| crystal | case | method | remark | ΔE_ZPE at the TS (vs. free gas + empty glass) [eV] | ZPE(products) − ZPE(free reactant molecule) − ZPE(empty glass) [eV] |
|---|---|---|---|---|---|
| amorphous phase of Ta2O5 | reaction Ta-O + CH3OH → Ta-OCH3 + H-O of one molecule with one Ta-O bond, attack on Ta bonded to 6 O, cleaving one typical 2.03 Å bond to O that links 3 Ta, at 130° and 135° to that bond | r2SCAN+rVV10 | a learned potential made the glass; other bonds change too; the attacked bond doesn't fully break | 0.06 | 0.13 |
| amorphous Y2Si2O7 | reaction Y-O + NH3 → Y-NH2 + H-O of one molecule with one Y-O bond, at one 2.26 Å bond picked for a low transition state and for a low product, with the attacked Y bonded to 8 O, and the leaving O to 1 Si and 2 Y at angles of 98° and 141° to the bond | r2SCAN+rVV10 | a learned potential made the glass; other bonds change too; the attacked bond doesn't fully break | 0.07 | 0.09 |